Relaxed structures from a DFT study of these cases:
- an N vacancy with added 2 H near the interface of SiO2 on the polar faces of Al0.25Ga0.75N
- an N vacancy near the interface of SiO2 on the polar faces of Al0.25Ga0.75N

They can include metastable forms and reference structures, such as a clean host or a free molecule. Learned potentials proposed many of the starting structures, and made any amorphous part.

A periodic cell (Al20Ga59H8N74O73Si33, charge -3), relaxed in r2SCAN:
267
Lattice="11.4786 0 0 -0.4415 11.4701 0 0.8757 -0.6175 24.9292" pbc="T T T"
N 2.297 8.863 0.398
N 8.487 7.209 0.496
N 4.621 11.077 0.545
N 9.396 4.182 0.633
N 5.423 7.95 0.648
N 6.237 4.916 0.695
N 3.292 5.738 0.678
N 0.152 6.468 0.657
N 1.873 0.433 0.813
N 7.218 1.928 0.815
N 1.029 3.416 0.8
N 10.757 9.586 0.796
N 7.784 10.346 0.796
N 10.375 1.156 0.879
N 4.124 2.719 0.898
Ga 8.023 5.424 1.241
Ga 1.914 7.052 1.24
Ga 10.294 7.736 1.221
Ga 4.09 9.315 1.195
Ga 6.789 0.11 1.321
Ga 3.74 0.87 1.28
Ga 11.149 4.721 1.31
Ga 7.209 8.541 1.302
Al 1.052 10.086 1.26
Al 0.593 1.68 1.426
Ga 9.008 2.416 1.365
Ga 2.779 3.997 1.402
Al 5.014 6.194 1.353
Al 9.487 10.877 1.399
Ga 5.898 3.193 1.462
N 3.719 0.883 3.232
N 11.163 4.72 3.239
N 8.02 5.473 3.206
N 4.995 6.246 3.241
N 1.966 7.04 3.21
N 10.267 7.745 3.176
N 7.143 8.509 3.225
N 4.098 9.25 3.172
N 1.099 10.009 3.157
N 6.765 0.119 3.251
N 0.625 1.676 3.275
N 8.968 2.439 3.291
N 2.799 4.027 3.318
N 9.441 10.822 3.255
N 5.892 3.24 3.359
Ga 10.776 9.529 3.84
Ga 1.947 0.357 3.865
Ga 10.318 1.155 3.893
Ga 7.199 1.914 3.928
Ga 4.109 2.679 3.934
Ga 1.024 3.468 3.932
Ga 9.387 4.24 3.903
Al 6.302 5.003 3.91
Al 3.251 5.775 3.899
Ga 0.16 6.508 3.865
Ga 8.505 7.247 3.876
Al 5.405 8.016 3.861
Al 2.378 8.787 3.866
Ga 7.655 10.302 3.881
Ga 4.559 11.049 3.896
N 1.932 0.369 5.784
N 10.303 1.148 5.801
N 7.176 1.89 5.835
N 4.091 2.675 5.849
N 0.982 3.486 5.843
N 9.435 4.257 5.827
N 6.3 5.006 5.787
N 3.214 5.785 5.783
N 0.183 6.484 5.813
N 8.506 7.269 5.806
N 5.384 8.06 5.755
N 2.403 8.767 5.767
N 10.76 9.535 5.761
N 7.611 10.329 5.802
N 4.583 11.039 5.828
Al 6.756 0.126 6.413
Ga 0.604 1.654 6.447
Ga 8.967 2.436 6.424
Al 1.924 7.023 6.433
Ga 10.289 7.765 6.444
Ga 1.048 10.051 6.437
Ga 9.416 10.814 6.404
Ga 3.696 0.864 6.512
Ga 5.864 3.216 6.496
Ga 2.772 3.988 6.479
Al 11.173 4.736 6.453
Ga 8.056 5.487 6.507
Ga 4.982 6.277 6.519
Ga 7.151 8.531 6.474
Al 4.125 9.306 6.486
N 6.803 0.165 8.24
N 8.973 2.446 8.318
N 11.163 4.72 8.323
N 1.919 7.009 8.311
N 9.417 10.805 8.308
N 3.662 0.904 8.427
N 0.621 1.618 8.353
N 5.823 3.255 8.422
N 2.792 3.954 8.395
N 7.999 5.462 8.438
N 10.251 7.776 8.364
N 7.101 8.494 8.412
N 4.16 9.299 8.383
N 1.035 10.101 8.35
N 5.02 6.272 8.487
Ga 10.284 1.138 8.931
Ga 7.624 10.32 8.919
Al 1.925 0.373 9.04
Ga 7.199 1.937 8.965
Al 4.073 2.675 9.04
Ga 1.011 3.418 9.026
Ga 9.396 4.207 9.022
Ga 0.127 6.513 8.97
Ga 2.361 8.825 8.995
Ga 10.744 9.564 9.024
Al 6.28 4.977 9.146
Ga 3.229 5.729 9.1
Ga 8.484 7.259 9.082
Al 5.372 8.045 9.155
Ga 4.645 11.155 9.202
N 1.74 0.349 10.845
N 10.188 1.158 10.825
N 4.036 2.77 10.842
N 7.598 10.295 10.817
N 7.219 1.938 10.875
N 0.941 3.341 10.95
N 9.392 4.136 10.934
N 0.121 6.519 10.888
N 2.24 8.744 10.891
N 10.648 9.558 10.944
N 8.476 7.237 11.009
N 6.301 4.969 11.092
N 3.147 5.784 11.079
N 5.301 8.026 11.112
Ga 6.543 0.098 11.257
Al 1.816 7.03 11.374
Ga 9.32 10.849 11.41
Al 0.47 1.548 11.461
Al 8.922 2.387 11.528
Ga 5.779 3.088 11.516
Ga 11.171 4.697 11.51
Ga 7.15 8.555 11.599
Ga 2.724 3.883 11.671
Ga 8.128 5.429 11.692
Ga 10.248 7.79 11.697
Ga 0.945 10.114 11.653
Ga 4.952 6.19 11.853
Al 3.808 9.007 11.906
H 4.005 10.556 12.176
Ga 3.343 0.991 12.274
O 6.767 -0.136 13.059
O 11.601 1.124 13.115
O 9.173 2.213 13.247
O 5.528 2.351 13.151
H 2.629 3.919 13.201
H 10.424 7.855 13.218
H 0.948 10.024 13.189
O 11.38 5.132 13.267
O 8.691 5.313 13.433
O 3.014 8.364 13.384
O 7.509 8.927 13.357
O 8.962 11.12 13.642
O 5.022 6.149 13.73
Si 10.195 1.15 13.886
Si 7.385 10.446 13.857
Si 10.095 5.228 14.212
Si 5.353 2.395 14.708
Si 3.181 8.894 14.909
O 4.154 10.191 14.899
O 3.827 2.759 15.125
O 6.441 3.518 15.159
Si 4.406 6.241 15.215
O 10.226 3.99 15.266
O 3.081 5.271 15.321
O 10.163 6.506 15.261
O 10.616 1.447 15.438
O 6.825 10.467 15.397
O 5.664 1.058 15.566
O 1.246 3.218 15.676
O 3.904 7.703 15.699
Si 2.774 3.754 15.802
O 1.843 9.234 15.796
Si 5.304 10.94 15.756
Si 11.157 2.897 15.968
O 7.978 5.382 16.216
Si 7.316 3.895 16.417
Si 9.089 6.558 16.442
O 5.428 5.983 16.486
O 8.62 8.124 16.626
O 10.895 9.547 16.684
O 8.375 2.761 16.868
Si 0.958 9.262 17.138
O 4.971 10.557 17.306
O 3.12 3.748 17.38
Si 9.453 9.287 17.39
O 10.853 2.926 17.588
O 6.322 3.946 17.718
O 8.58 10.633 17.667
O 9.689 6.177 17.91
Si 5.833 5.467 17.966
O 1.038 7.871 18.011
Si 9.338 2.804 18.173
O 1.449 10.464 18.156
Si 5.427 -0.444 18.84
Si 3.205 4.54 18.756
O 7.12 6.127 18.77
O 1.917 5.498 18.932
O 4.526 5.48 18.912
O 9.863 8.803 18.892
Si 8.522 -0.042 19.013
O 4.499 0.88 19.036
O 9.145 1.444 19.017
O 8.905 4.047 19.145
Si 8.673 5.658 19.064
O 6.935 0.006 19.177
Si 1.489 7.003 19.308
Si 1.683 -0.466 19.678
O 3.301 3.351 19.827
O 4.498 9.762 19.767
O 2.119 1.068 19.935
Si 3.581 1.784 20.031
O 2.776 7.731 19.968
O 11.175 10.831 20.093
Si 9.983 9.752 20.198
O 8.635 10.623 20.32
O 11.775 6.802 20.415
O 9.124 6.35 20.45
Si 3.334 9.076 20.669
O 2.11 10.132 20.726
Si 10.377 7.071 21.166
O 4.369 1.842 21.438
O 10.218 8.669 21.354
O 5.805 -0.278 22.064
O 3.681 8.676 22.215
Si 5.274 1.146 22.552
O 10.253 6.488 22.71
O 6.19 8.638 23.113
O 5.346 4.171 23.203
O 11.519 4.244 23.236
O 1.579 7.332 23.192
O 6.473 1.941 23.304
O 10.202 1.922 23.333
O 8.79 4.098 23.31
O 2.761 4.742 23.293
O 1.561 0.898 23.433
O 7.45 6.273 23.375
O 8.21 -0.545 23.52
O 4.726 6.606 23.486
Si 2.711 8.408 23.511
O 8.764 8.357 23.514
Ga 6.028 10.368 23.514
Ga 1.182 5.593 23.642
O 2.016 9.892 23.598
O 10.343 10.378 23.561
O 4.141 0.671 23.69
Ga 7.03 3.726 23.691
Si 8.996 6.782 23.7
Ga 11.298 0.614 23.843
Si 10.217 3.469 23.75
Si 4.214 5.088 23.812
Si 6.183 7.244 23.807
Si 2.725 -0.033 23.99
Si 8.875 9.883 23.961
H 8.054 1.278 24.72
H 1.934 2.794 24.705
H 11.583 9.049 24.704
H 5.075 2.15 24.815

A periodic cell (Al20Ga59H8N74O73Si33, charge +3), relaxed in r2SCAN:
267
Lattice="11.4786 0 0 -0.4415 11.4701 0 0.8757 -0.6175 24.9292" pbc="T T T"
N 2.265 8.813 0.44
N 8.457 7.16 0.497
N 4.579 11.04 0.566
N 9.363 4.138 0.677
N 6.206 4.876 0.738
N 3.259 5.698 0.709
N 0.122 6.426 0.689
N 5.388 7.909 0.671
N 0.996 3.377 0.839
N 10.715 9.54 0.827
N 7.739 10.3 0.826
N 1.841 0.398 0.86
N 10.335 1.116 0.921
N 7.181 1.883 0.853
N 4.092 2.679 0.952
Ga 7.991 5.385 1.231
Ga 1.883 7.007 1.235
Ga 10.254 7.691 1.204
Ga 4.058 9.275 1.179
Al 1.012 10.046 1.244
Ga 6.748 0.063 1.31
Ga 3.706 0.829 1.278
Ga 11.114 4.679 1.309
Ga 7.177 8.494 1.278
Al 0.552 1.64 1.435
Ga 8.969 2.372 1.372
Ga 2.746 3.96 1.404
Al 4.982 6.152 1.356
Al 9.444 10.836 1.397
Ga 5.871 3.152 1.475
N 7.985 5.425 3.233
N 1.929 6.987 3.248
N 10.229 7.7 3.199
N 7.11 8.464 3.236
N 4.059 9.205 3.211
N 1.053 9.963 3.183
N 6.723 0.072 3.283
N 3.68 0.838 3.282
N 0.58 1.63 3.314
N 8.919 2.389 3.331
N 11.124 4.669 3.274
N 4.96 6.193 3.274
N 9.395 10.777 3.285
N 5.861 3.186 3.4
N 2.765 3.978 3.354
Ga 1.9 0.306 3.827
Ga 0.119 6.461 3.829
Ga 8.461 7.199 3.844
Al 5.378 7.965 3.825
Al 2.332 8.735 3.838
Ga 10.73 9.483 3.813
Ga 10.266 1.11 3.877
Ga 7.158 1.857 3.931
Ga 4.08 2.641 3.912
Ga 0.99 3.424 3.912
Ga 9.342 4.19 3.887
Al 6.274 4.949 3.898
Al 3.216 5.726 3.886
Ga 7.609 10.252 3.858
Ga 4.527 10.997 3.872
N 1.88 0.317 5.807
N 10.248 1.105 5.833
N 6.273 4.933 5.819
N 3.179 5.725 5.825
N 0.134 6.428 5.833
N 8.454 7.22 5.81
N 5.361 7.997 5.756
N 2.342 8.708 5.798
N 10.709 9.494 5.788
N 7.555 10.287 5.832
N 7.13 1.824 5.889
N 4.071 2.637 5.888
N 0.958 3.434 5.87
N 9.386 4.196 5.855
N 4.54 10.982 5.889
Al 6.723 0.073 6.423
Ga 3.641 0.834 6.397
Ga 0.547 1.611 6.383
Ga 8.91 2.39 6.42
Ga 2.74 3.925 6.442
Al 11.124 4.676 6.399
Al 1.865 6.955 6.382
Ga 10.231 7.708 6.373
Ga 7.125 8.489 6.443
Al 4.082 9.213 6.379
Ga 0.992 10.002 6.383
Ga 9.351 10.77 6.369
Ga 5.852 3.155 6.497
Ga 8.029 5.444 6.48
Ga 4.971 6.219 6.45
N 0.577 1.577 8.343
N 11.12 4.643 8.304
N 1.871 6.934 8.338
N 10.184 7.72 8.328
N 4.107 9.187 8.345
N 9.327 10.77 8.321
N 6.689 0.093 8.352
N 3.616 0.862 8.413
N 8.891 2.378 8.366
N 7.068 8.462 8.423
N 0.988 10.059 8.407
N 5.817 3.18 8.512
N 2.78 3.867 8.466
N 7.979 5.426 8.457
N 5.018 6.215 8.476
Ga 4.493 11.01 8.755
Al 1.876 0.371 8.914
Ga 10.239 1.098 8.861
Ga 0.939 3.369 8.947
Ga 3.249 5.68 8.947
Ga 11.498 6.441 8.873
Ga 2.315 8.735 8.852
Ga 10.628 9.491 8.894
Al 4.097 2.6 8.986
Ga 9.351 4.157 8.986
Ga 7.553 10.261 8.997
Ga 7.164 1.838 9.082
Al 6.283 4.932 9.118
Ga 8.435 7.224 9.073
Al 5.386 7.969 9.097
N 1.861 0.37 10.828
N 10.248 1.125 10.779
N 11.538 6.488 10.796
N 4.06 2.591 10.93
N 9.425 4.129 10.924
N 2.253 8.686 10.899
N 10.634 9.529 10.888
N 7.543 10.296 10.898
N 7.266 1.944 11.043
N 0.943 3.296 10.98
N 3.164 5.712 11.041
N 8.453 7.24 11.034
O 4.368 10.817 11.049
N 6.282 4.952 11.105
Al 1.774 6.908 11.082
N 5.291 8.028 11.082
Ga 0.917 10.054 11.093
Ga 2.704 3.888 11.235
H 5.345 10.926 11.161
Ga 9.281 10.827 11.273
Al 0.462 1.506 11.469
Al 9.044 2.402 11.462
Ga 11.159 4.712 11.517
Ga 5.846 3.127 11.559
Ga 7.161 8.586 11.645
Al 3.903 9.122 11.647
Ga 8.149 5.426 11.69
Ga 10.236 7.739 11.689
Ga 3.473 0.943 11.758
Ga 4.976 6.216 11.825
Ga 7.192 0.876 12.707
O 11.619 1.003 13.091
H 3.465 0.604 13.239
O 9.074 1.903 13.188
O 5.723 2.101 13.198
O 11.494 5.222 13.222
H 10.535 7.927 13.186
H 2.133 8.722 13.196
O 2.96 9.199 13.345
O 8.812 5.353 13.372
O 7.224 9.032 13.435
O 4.959 6.249 13.647
O 9.101 10.956 13.883
Si 10.261 1.005 13.96
Si 7.488 10.493 14.018
Si 10.2 5.291 14.197
Si 5.392 2.521 14.767
O 3.839 2.963 14.852
O 4.32 10.471 14.931
O 6.497 3.673 14.98
O 10.277 3.954 15.097
Si 4.354 6.362 15.145
Si 3.252 9.296 15.078
O 3.034 5.383 15.201
O 10.268 6.547 15.238
O 10.693 1.469 15.433
O 3.802 7.865 15.393
O 6.864 10.695 15.495
O 1.288 3.267 15.603
O 5.69 1.281 15.744
Si 2.788 3.868 15.748
Si 11.197 2.951 15.947
O 1.916 9.575 15.894
Si 5.82 -0.31 15.969
O 8.007 5.542 16.058
Si 7.36 4.063 16.296
O 5.358 6.21 16.41
Si 9.15 6.673 16.399
O 8.73 8.25 16.541
O 8.384 2.903 16.748
O 10.952 9.7 16.681
O 3.222 3.845 17.28
Si 0.974 9.43 17.253
Si 9.513 9.4 17.399
O 4.935 10.648 17.407
O 10.839 3.044 17.527
O 6.281 4.105 17.507
O 8.583 10.706 17.655
Si 5.819 5.613 17.877
O 9.694 6.248 17.859
O 1.096 7.97 17.966
Si 9.308 2.901 18.106
O 1.452 10.589 18.283
O 7.123 6.246 18.637
Si 3.23 4.615 18.708
O 1.935 5.572 18.838
O 4.536 5.578 18.835
O 9.122 1.532 18.919
O 9.941 8.913 18.884
Si 5.431 -0.397 18.995
Si 8.54 0.031 19.016
Si 8.654 5.751 19.011
O 8.839 4.135 19.053
O 6.953 0.064 19.195
O 4.493 0.91 19.164
Si 1.48 7.063 19.288
Si 1.7 -0.363 19.828
O 3.344 3.416 19.753
O 4.527 9.755 19.826
O 2.734 7.8 19.987
O 2.105 1.179 20.053
Si 3.578 1.869 20.121
Si 10.002 9.813 20.243
O 11.202 10.885 20.238
O 11.733 6.841 20.347
O 8.666 10.708 20.312
O 9.085 6.422 20.399
Si 3.334 9.107 20.731
O 2.177 10.233 20.822
Si 10.351 7.095 21.148
O 10.178 8.688 21.365
O 4.343 1.96 21.533
O 5.764 -0.235 22.059
O 3.665 8.667 22.264
Si 5.234 1.174 22.605
O 10.215 6.459 22.669
O 6.152 8.618 23.142
O 5.333 4.165 23.223
O 1.555 7.288 23.217
O 11.492 4.203 23.285
O 2.731 4.684 23.329
O 6.436 1.924 23.401
O 10.135 1.884 23.387
O 8.773 4.114 23.371
O 7.401 6.235 23.383
O 1.519 0.862 23.487
O 4.668 6.589 23.524
O 8.728 8.305 23.541
Si 2.686 8.362 23.539
Ga 5.987 10.356 23.482
O 8.171 -0.58 23.555
Ga 1.159 5.55 23.649
O 10.309 10.332 23.624
O 4.106 0.636 23.729
Ga 7.008 3.715 23.707
Si 8.961 6.721 23.679
O 1.978 9.84 23.677
Si 10.186 3.434 23.782
Si 4.182 5.057 23.825
Si 6.141 7.212 23.812
Ga 11.25 0.578 23.855
Si 2.689 -0.072 24.02
Si 8.831 9.834 23.978
H 1.9 2.75 24.741
H 11.534 9.014 24.734
H 8.013 1.245 24.756
H 5.066 2.113 24.867

A periodic cell (Al20Ga59H8N74O73Si33, charge +3), relaxed in r2SCAN:
267
Lattice="11.4786 0 0 -0.4415 11.4701 0 0.8757 -0.6175 24.9292" pbc="T T T"
N 2.272 8.808 0.436
N 8.461 7.156 0.5
N 4.581 11.035 0.571
N 9.369 4.132 0.68
N 6.21 4.868 0.741
N 3.263 5.691 0.714
N 0.127 6.42 0.692
N 5.392 7.9 0.676
N 1.002 3.369 0.841
N 10.725 9.534 0.828
N 7.742 10.291 0.829
N 1.848 0.391 0.852
N 10.34 1.11 0.926
N 7.186 1.877 0.856
N 4.097 2.671 0.953
Ga 7.996 5.379 1.233
Ga 1.888 7.003 1.238
Ga 10.26 7.685 1.207
Ga 4.061 9.268 1.183
Al 1.022 10.039 1.247
Ga 6.753 0.057 1.314
Ga 3.708 0.822 1.285
Ga 11.12 4.673 1.312
Ga 7.18 8.486 1.286
Al 0.56 1.631 1.437
Ga 8.973 2.365 1.377
Ga 2.751 3.951 1.409
Al 4.985 6.145 1.36
Al 9.449 10.827 1.397
Ga 5.875 3.143 1.479
N 7.991 5.417 3.234
N 10.236 7.691 3.202
N 7.114 8.455 3.243
N 4.064 9.196 3.212
N 1.062 9.955 3.188
N 6.728 0.062 3.284
N 3.684 0.828 3.283
N 0.589 1.619 3.316
N 8.924 2.379 3.335
N 11.131 4.66 3.277
N 4.964 6.186 3.279
N 1.934 6.981 3.254
N 9.401 10.765 3.286
N 5.864 3.175 3.406
N 2.77 3.969 3.36
Ga 1.908 0.297 3.842
Ga 0.126 6.452 3.835
Ga 8.469 7.191 3.847
Al 5.38 7.959 3.833
Al 2.34 8.728 3.849
Ga 10.739 9.473 3.816
Ga 10.275 1.099 3.875
Ga 7.162 1.845 3.936
Ga 4.081 2.627 3.919
Ga 0.994 3.413 3.919
Ga 9.348 4.181 3.887
Al 6.278 4.941 3.897
Al 3.22 5.716 3.891
Ga 7.614 10.244 3.863
Ga 4.53 10.988 3.876
N 1.889 0.306 5.823
N 10.259 1.091 5.828
N 6.277 4.928 5.816
N 3.183 5.713 5.832
N 0.142 6.418 5.841
N 8.464 7.209 5.814
N 5.363 7.993 5.766
N 2.353 8.7 5.814
N 10.719 9.482 5.789
N 7.562 10.277 5.839
N 7.134 1.809 5.898
N 4.07 2.618 5.894
N 0.96 3.421 5.878
N 9.393 4.185 5.854
N 4.544 10.971 5.877
Al 6.713 0.054 6.431
Ga 3.658 0.809 6.429
Ga 0.551 1.597 6.398
Ga 8.924 2.375 6.41
Ga 2.743 3.911 6.446
Al 11.129 4.666 6.407
Al 1.872 6.945 6.393
Ga 10.241 7.699 6.382
Ga 7.132 8.475 6.44
Al 4.092 9.219 6.408
Ga 0.998 9.99 6.396
Ga 9.363 10.76 6.365
Ga 5.849 3.15 6.48
Ga 8.035 5.432 6.475
Ga 4.974 6.213 6.451
N 11.119 4.632 8.313
N 10.196 7.71 8.341
N 9.346 10.755 8.315
N 6.689 0.066 8.355
N 3.63 0.84 8.435
N 0.574 1.561 8.361
N 8.909 2.362 8.353
N 1.877 6.922 8.353
N 7.082 8.446 8.425
N 4.122 9.194 8.374
N 0.991 10.043 8.421
N 5.811 3.18 8.494
N 2.78 3.855 8.472
N 7.983 5.41 8.45
N 5.021 6.209 8.477
Al 1.882 0.357 8.925
Ga 10.236 1.074 8.896
Ga 11.506 6.426 8.889
Ga 2.329 8.727 8.861
Ga 10.633 9.481 8.92
Ga 7.583 10.248 8.948
Ga 4.512 11.005 8.934
Ga 7.166 1.838 8.997
Al 4.095 2.585 8.98
Ga 0.938 3.356 8.954
Ga 9.349 4.137 8.99
Ga 3.255 5.665 8.953
Al 6.285 4.927 9.104
Ga 8.447 7.203 9.066
Al 5.393 7.962 9.097
N 1.85 0.354 10.838
N 10.225 1.101 10.814
N 11.549 6.458 10.817
N 4.064 2.569 10.931
N 9.383 4.081 10.924
N 2.281 8.678 10.911
N 10.642 9.508 10.919
N 7.61 10.256 10.864
N 7.204 1.823 10.966
N 0.941 3.287 10.985
N 3.171 5.689 11.048
N 8.466 7.213 11.029
O 4.412 10.903 11.033
N 6.28 4.923 11.095
Al 1.792 6.899 11.082
N 5.305 8.024 11.086
Ga 0.934 10.032 11.098
Ga 2.708 3.862 11.243
Ga 9.35 10.816 11.443
Al 0.461 1.503 11.476
Al 8.976 2.346 11.502
Ga 5.847 3.083 11.474
Ga 11.13 4.671 11.529
Ga 7.169 8.515 11.647
Al 3.955 9.22 11.598
Ga 3.522 0.851 11.703
Ga 8.142 5.397 11.69
Ga 10.252 7.707 11.702
Ga 6.897 0.072 11.795
Ga 4.967 6.202 11.833
O 11.631 1.016 13.105
H 2.208 8.738 13.141
H 3.541 0.69 13.221
O 9.139 2.112 13.23
O 11.417 5.174 13.242
H 10.51 7.898 13.204
O 5.825 2.243 13.305
O 2.993 9.269 13.324
H 6.789 2.121 13.432
O 8.74 5.351 13.396
O 7.266 9.012 13.428
O 9.003 11.072 13.598
O 4.952 6.217 13.661
Si 7.365 10.567 13.818
Si 10.235 1.12 13.911
Si 10.13 5.289 14.218
O 3.768 3.068 14.806
Si 5.308 2.638 14.89
O 4.286 10.547 14.961
O 6.438 3.751 15.096
Si 3.248 9.342 15.058
O 10.213 4.003 15.188
O 2.978 5.476 15.223
Si 4.345 6.4 15.154
O 10.215 6.576 15.228
O 6.842 10.955 15.295
O 10.658 1.489 15.421
O 3.86 7.931 15.358
O 1.236 3.326 15.627
Si 2.72 3.956 15.748
O 5.55 1.376 15.834
Si 5.813 -0.216 15.945
O 1.9 9.563 15.876
Si 11.148 2.967 15.972
O 7.984 5.578 16.117
Si 7.346 4.107 16.391
O 5.327 6.227 16.437
Si 9.134 6.713 16.42
O 8.709 8.288 16.564
O 10.933 9.734 16.69
O 8.348 2.917 16.809
Si 0.96 9.435 17.24
O 3.23 3.896 17.257
Si 9.495 9.438 17.417
O 5.089 10.666 17.392
O 10.818 3.027 17.56
O 6.274 4.154 17.605
O 8.55 10.736 17.685
Si 5.8 5.671 17.92
O 9.688 6.293 17.879
O 1.068 7.97 17.948
Si 9.293 2.922 18.155
O 1.465 10.583 18.271
Si 3.226 4.639 18.706
O 7.111 6.309 18.668
O 1.916 5.574 18.834
O 4.507 5.632 18.864
O 9.936 8.944 18.896
Si 5.463 -0.394 18.987
O 9.109 1.562 18.98
Si 8.645 5.8 19.032
Si 8.54 0.055 19.068
O 4.496 0.9 19.11
O 8.835 4.181 19.075
O 6.96 0.089 19.29
Si 1.463 7.071 19.273
O 3.371 3.416 19.719
Si 1.72 -0.354 19.813
O 4.532 9.75 19.789
O 2.124 1.19 20.022
O 2.718 7.819 19.957
Si 3.602 1.868 20.084
O 11.225 10.901 20.233
O 11.727 6.845 20.342
Si 10.024 9.833 20.259
O 8.691 10.729 20.349
O 9.075 6.466 20.421
Si 3.341 9.11 20.711
O 2.203 10.254 20.812
Si 10.359 7.112 21.163
O 10.214 8.708 21.379
O 4.381 1.948 21.488
O 5.75 -0.257 22.069
O 3.668 8.645 22.237
Si 5.24 1.168 22.593
O 10.226 6.463 22.677
O 5.334 4.151 23.232
O 1.56 7.285 23.214
O 6.148 8.612 23.151
O 11.495 4.2 23.287
O 2.734 4.678 23.331
O 6.449 1.914 23.384
O 10.138 1.881 23.389
O 8.777 4.111 23.375
O 7.405 6.229 23.386
O 1.516 0.854 23.484
O 4.673 6.579 23.526
O 8.729 8.301 23.537
Si 2.697 8.356 23.526
Ga 5.987 10.35 23.493
O 10.311 10.327 23.633
O 7.73 10.884 23.558
O 4.098 0.665 23.715
Ga 7.013 3.704 23.709
Ga 1.164 5.547 23.652
Si 8.965 6.717 23.683
O 2.004 9.84 23.658
Si 10.191 3.43 23.785
Si 4.185 5.048 23.831
Si 6.145 7.205 23.817
Ga 11.251 0.574 23.861
Si 2.696 -0.071 24.012
Si 8.832 9.827 23.982
H 1.907 2.743 24.743
H 11.544 9.006 24.735
H 8.018 1.238 24.758
H 5.063 2.103 24.868
